Calculated properties

With a collision-limit estimate on ωB97M(2)//PBE0-D3(BJ), we obtain for the gas-phase reaction Bi(NCO)3 → Bi(NCO)2 + NCO (remark: not checked against measurements) a log10 of an upper bound on the high-pressure rate constant in s⁻¹ (200 °C) of -14.2, a log10 of an upper bound on the high-pressure rate constant in s⁻¹ (300 °C) of -8.4 and a log10 of an upper bound on the high-pressure rate constant in s⁻¹ (400 °C) of -4.3. Calculations on Al on Si's site next to F on O's site in alpha-quartz SiO2 (P3221) (charge +1, spin 1/2, about C1 symmetry, nucleus: O with 1 Si at 1.65 Å and 1 Al at 1.72 Å, with the most spin) with DFT-HSE06 (remark: HSE06, which gave the structure, may spread the hole too far) yield a principal ¹⁷O hyperfine value (smallest in size) of 44.9 MHz, a principal ¹⁷O hyperfine value (middle in size) of 45.7 MHz, a principal ¹⁷O hyperfine value (largest in size) of -185 MHz and a core-polarization part of the isotropic ¹⁷O hyperfine coupling of 64.5 MHz. With r2SCAN with HSE06 band edges, we obtain for interstitial cobalt in BN (F-43m, #216) (remark: a lower state may be missing) a highest stable charge of 3 e and a lowest stable charge of -1 e. Calculations on an O atom (neighbours Ga at 1.94 Å (which has 5 O), In at 2.08 Å (6 O), Zn at 2.12 Å (5 O), In at 2.39 Å (6 O); 2.18 Å from the defect) at an O vacancy (charge +2; the missing O was bonded to 1 In and 3 Zn; nearest metals Zn at 2.0 Å, Zn at 2.1 Å, In at 2.3 Å, Zn at 2.6 Å and In at 3.2 Å) in amorphous InGaZnO4 (1 eV broadening, energy scale calibrated to ZnO's measured peak) with LAK with a full core hole on r2SCAN geometries (remark: not checked against measurements; a learned potential made the glass) yield a peak cross-section of the O K-edge absorption (1st of 4 peaks) of 1.01 Mb, a peak cross-section of the O K-edge absorption (2nd of 4 peaks) of 1.10 Mb, a peak cross-section of the O K-edge absorption (3rd of 4 peaks) of 0.54 Mb and a peak cross-section of the O K-edge absorption (4th of 4 peaks) of 0.63 Mb. With DFT-r2SCAN, we obtain for interstitially incorporated oxygen in a W(001)/Hf0.5Zr0.5O2 (orthorhombic)/W(001) trilayer (6.6 Å from the electrode's outer plane at interface 1, in the orthorhombic Hf0.5Zr0.5O2, 7.5×10¹³ per cm²) (remark: one site in one model; the defect moves or rebonds away from this site) a number of Bader electrons that the electrode gains from the defect of -0.89, a Bader charge of the O atom of -1.39 e and a length of the O atom's shortest bond, to Hf of 2.13 Å. With DFT-r2SCAN, we obtain for an In atom (bonded to 5 O at 2.13 to 2.18 Å) in amorphous oxide with a metal composition of In:Ga:Zn = 2:1:3 (non-defective cell, melt-quench realization 1) (remark: such values missed their lab check, which had only other elements; a learned potential made the glass) a quadrupole coupling C_Q of ¹¹⁵In of 176 MHz and a field-gradient asymmetry η of 0.45. Calculations on the gas-phase dissociation AlPhCl2 → AlCl2 + Ph with PBE0-D3(BJ)//ωB97X-D3(BJ) (remark: not checked against measurements) yield a bond dissociation energy at 0 K of 3.86 eV. Calculations on the splitting of surface-bound SiCl2N(C(CH3)(NCH3))(CH3) into surface-bound SiClN(C(CH3)(NCH3))(CH3) and one Cl adatom on the NiSi2(111) slab terminated by silicon with RPBE//rev-vdW-DF2 yield an activation barrier from the adsorbed reactant of 0.49 eV. Calculations on oxygen vacancy with incorporated sulfur near the interface between amorphous SiO2 and the amorphous InGaZnO4 beneath it (in the amorphous InGaZnO4, 1.2 Å away from interface 2) with DFT-r2SCAN (remark: one site in one model; includes a wider rearrangement of the stack; a lower structure may be missing; not checked against measurements) yield a binding energy (positive if bound) relative to a free S atom (Fermi level at the VBM of amorphous InGaZnO4) of 2.39 eV and a binding energy (positive if bound) relative to a free S atom (Fermi level at mid-gap of amorphous InGaZnO4) of 3.90 eV. Calculations on AlMe2(OiPr) adsorbed on bare Co(0001) (coverage 0.68 per nm², intact) with vdW-DF2 (remark: the same calculation in r2SCAN+rVV10 missed its lab check; counts from the monomer, though the vapour can be largely dimers; at best metastable, as a reacted form is lower in r2SCAN+rVV10) yield an adsorption energy (negative if bound) of -0.92 eV. Calculations on the reaction SiH3CH3* → SiH2CH3* + H* on Si-terminated C49-TiSi2(021) (axes a < c < b) with RPBE//rev-vdW-DF2 (remark: not checked against measurements) yield a reaction energy (each species adsorbed separately) of -1.01 eV. Calculations on Ge–H bond cleavage in the germanium cluster model Ge(GeH3)2F-H by HF2⁻ in aqueous solution (microsolvated by 3 extra waters, 1 mol/L etchant, direct reaction without forming an adduct, not the most favorable path found) with r2SCAN-D4/SMD//B3LYP-D4 (remark: this method missed its lab check; ωB97M-V's barriers for Ge and SiGe are far above those from measured etch rates) yield a Gibbs energy barrier at 25 °C (largest rise from the reactants or any minimum reached first) of 106.7 kJ/mol. With r2SCAN-D4/SMD//B3LYP-D4, we obtain for the aqueous oxidation of the Si-Si bond of Si(SiH3)(OH)2-SiH3 (a cluster model of silicon) by peracetic acid with HF (extra explicit H2O: 3, etchant: 1 M and preassociated, oxidation: multistep) (remark: this method missed its lab check) a Gibbs energy barrier at 25 °C (largest rise from the reactants or any minimum reached first) of 56.8 kJ/mol and a log10 of the Eyring rate per bond in s⁻¹ (25 °C, 1 mol/L of preassociated etchant) of 2.8. With ωB97M(2)//PBE0-D3(BJ), we obtain for the gas-phase reaction TiEt(OMe)3 → TiH(OMe)3 + C2H4 (remark: not checked against measurements) a reaction enthalpy at 298 K of 123.6 kJ/mol. With DFT-HSE06, we obtain for oxygen vacancy with incorporated nitrogen near the interface between amorphous Al2O3 and the amorphous InGaZnO4 beneath it (in the amorphous Al2O3, 2.0 Å away from interface 1) (remark: one site in one model; a lower structure may be missing; includes a wider rearrangement of the stack; not checked against measurements) a passivation reaction energy (negative if exothermic) exchanging atoms with N2 molecules (Fermi level at mid-gap of amorphous InGaZnO4) of 1.94 eV and a passivation reaction energy (negative if exothermic) from NH3, releasing 3/2 H2 (Fermi level at mid-gap of amorphous InGaZnO4) of 3.06 eV. Calculations on the reaction MoOCl4 → MoOCl3* + Cl* on a-MoO3 with 4.1 OH/nm² (Mo native oxide model) (1.46 nm² periodic slab model) with ωB97M-V//r2SCAN+rVV10 (remark: not checked against measurements; one patch of a glass that a learned potential made) yield a reaction energy (from the separated reactants to the adsorbed products) of -0.85 eV. Calculations on the aqueous cleavage of the Ge-O bond of GeF3-OGe(OH)3 (a cluster model of GeO2) by HCl (3 further explicit waters, etchant at 1 mol/L, its parts already together, associative path) with LC-ωPBE-D3(BJ)/SMD//B3LYP-D4 (remark: this method missed its lab check) yield a Gibbs energy of the reactant complex relative to the separated reactants (25 °C) of 9.4 kJ/mol, a Gibbs energy of the first intermediate relative to the separated reactants (adduct, 25 °C) of -7.6 kJ/mol, a Gibbs energy of the second transition state relative to the separated reactants (Ge-Cl forms, 25 °C) of 2.8 kJ/mol, a Gibbs energy of the second intermediate relative to the separated reactants (adduct, 25 °C) of -31.0 kJ/mol, a Gibbs energy of the third intermediate relative to the separated reactants (adduct, 25 °C) of -36.3 kJ/mol and a Gibbs energy of the fourth transition state relative to the separated reactants (H transfer, 25 °C) of -22.6 kJ/mol. Calculations on HI_ads on ruthenium (0001) with detailed balance with unit sticking on rev-vdW-DF2 (remark: this method missed its lab check on binding energies; some starts fell apart, so it may be short-lived) yield a log10 of the desorption rate constant in s⁻¹ (200 °C) of 6.7, a log10 of the desorption rate constant in s⁻¹ (300 °C) of 8.0 and a log10 of the desorption rate constant in s⁻¹ (400 °C) of 8.9. With rev-vdW-DF2, we obtain for *Sc(CH3)Cl2 + *H → *ScCl2 + *CH4 on the mixed Al/Sc-terminated Al3Sc(111) surface (remark: this method puts whole depositions too far uphill) a reaction energy (each species adsorbed separately) of 0.03 eV. Calculations on FC6H4NH2 adsorbed on a-Al2O3 slab with 7.2 surface OH per nm² (1.11 nm² periodic slab model) with transition-state theory on rev-vdW-DF2//r2SCAN+rVV10 (remark: not checked against measurements; one patch of a glass that a learned potential made; the slab has a lower form) yield a Arrhenius activation energy of molecular desorption (250 °C) of 1.16 eV, a log10 of the rate constant of molecular desorption in s⁻¹ (150 °C) of 4.5, a log10 of the rate constant of molecular desorption in s⁻¹ (250 °C) of 7.2, a log10 of the rate constant of molecular desorption in s⁻¹ (350 °C) of 9.0 and a log10 of the rate constant of molecular desorption in s⁻¹ (450 °C) of 10.2. Calculations on an isolated neutral C–Cd atom pair (lowest-energy state found, separate α and β spatial orbitals) with scalar-relativistic r2SCAN yield an expectation value of S² (0.45 Å apart) of 2.01, an expectation value of S² (0.5 Å apart) of 2.01, an expectation value of S² (0.6 Å apart) of 2.02, an expectation value of S² (0.7 Å apart) of 2.01, an expectation value of S² (0.8 Å apart) of 2.01 and an expectation value of S² (0.9 Å apart) of 2.01. Calculations on wurtzite Al0.67Sc0.33N with Be on 6.25% of the cation sites and compensating vacancies on 2.08% of the N sites (cell relaxed to zero stress, single Al29Sc16Be3N47 SQS, all units switched together via the layered hexagonal phase) with DFT-PBEsol (remark: the same calculation in r2SCAN+rVV10 missed its lab check; real films switch at far lower fields) yield an intrinsic coercive field from the path's steepest slope (forward) of 9.9 MV/cm and an intrinsic coercive field from the path's steepest slope (backward) of 7.3 MV/cm. Calculations on silicon-site aluminum paired with a missing nitrogen atom in sinoite (Si2N2O) (charge 0, atom: Al with 1 O at 1.67 Å and 2 N at 1.78 Å, part of the defect) with PBEsol ΔSCF on r2SCAN geometries (remark: such values missed their lab check, which had only other elements) yield a core-level Al 2p binding-energy shift (relative to Al on Si's site at charge -1) of 1.62 eV. Calculations on Rh_Ru in a-Ru70Ta30 (site-averaged) with RPBE on r2SCAN geometries (remark: the same calculation in r2SCAN missed its lab check; a learned potential made the glass; sites were chosen for an easy hop of the host's atom) yield an activation energy of the vacancy hop relative to Ru's own (barrier difference less binding) of -0.16 eV. Calculations on vacancy-compensated Gd-doped Pca2₁ Hf0.5Zr0.5O2, Gd on 6.25% of cation sites and vacancies on 1.56% of O sites (unstressed, one Hf15Zr15Gd2O63 SQS, uniform polarization inversion, SA-type oxygen displacement across the cation planes, Pbcm structure on the path) with DFT (LDA) (remark: not checked against measurements) yield a switching barrier of 142.1 meV per formula unit, an energy of the reversed state relative to the start, with the dopants left in place of 3.4 meV per formula unit and a spontaneous polarization (half the charge switched along c) of 66.1 μC/cm². Calculations on the reaction Ge-O + HF → Ge-F + H-O of one molecule with one Ge-O bond in amorphous GeO2 (at one 1.77 Å bond picked for a low product, with the attacked Ge bonded to 4 O, and the leaving O to 2 Ge at an angle of 114° to the bond, before the molecule comes) with r2SCAN+rVV10 (remark: a learned potential made the glass) yield a Bader charge of the attacked Ge of 2.50 e and a Bader charge of the leaving O of -1.21 e. With ωB97X-D3(BJ), we obtain for gaseous Ru(C2H4)Cp(CO)2 a dipole moment of 2.75 D. Calculations on gaseous OsCp2 (name: bis(cyclopentadienyl)osmium) with binary-encounter-Bethe (BEB) theory on Hartree-Fock orbitals with an ωB97M-V threshold (remark: not checked against measurements; Hartree-Fock's electronic state may differ from DFT's) yield a peak total electron-impact ionization cross section of 29.3 Å² and an electron energy at the peak of the ionization cross section of 71 eV. Calculations on a peroxo defect of charge +2 arising from hole self-trapping in noncrystalline In-Zn oxide (In:Zn molar ratio 2:1) (on atoms within a few Å of an O site at the top of the valence band, originally bonded to Zn at 1.89 Å, In at 2.05 Å, Zn at 2.10 Å, In at 2.19 Å, Fermi level at the conduction band minimum, against the perfect film) with DFT-HSE06 (remark: a learned potential made the glass; not checked against measurements, and a related check on crystals missed; one site in one model; includes a lasting rearrangement of the glass) yield a formation energy (charge +2) of 2.42 eV. With DD-PBE0, we obtain for nitrogen incorporated in place of oxygen in an amorphous oxide of In, Ga and Zn in the atomic ratio 1:4:1 (O site with Ga–O = 1.91 Å, Zn–O = 1.92 Å and In–O = 2.44 Å before defect formation) (remark: a learned potential made the glass; not checked against measurements, and a related check on crystals missed; a single hole may be bound too weakly; one site in one model) an effective correlation energy U of -0.01 eV. With PBEsol on r2SCAN geometries, we obtain for an extra Rb atom in amorphous SiO2 (Fermi level at mid-gap) (remark: not checked against measurements; a learned potential made the glass) a most stable charge state of 1 e. Calculations on silicon-site germanium paired with a missing nitrogen atom in beta-Si3N4 (P63/m, #176) (charge 0, spin 1/2, on the N site with 3 Si at a mean 1.73 Å, about Cs symmetry, nucleus: N with 3 Si at 1.74 to 1.75 Å, 1.74 Å from the atom with the most spin) with r2SCAN on HSE06 geometries (remark: in a test radical the isotropic part was over 25% off the all-electron value) yield an isotropic ¹⁴N hyperfine coupling a of 13.7 MHz and an axial ¹⁴N hyperfine coupling b (A∥ = a + 2b) of 1.15 MHz.